When NbSb2O3 in P4/mmm, #123 is calculated with PBE (remark: doubtful: it includes the strain energy of another functional's geometry), the mixing energy relative to NbO and SbO in the Pm-3m structure is 178.7 meV/atom.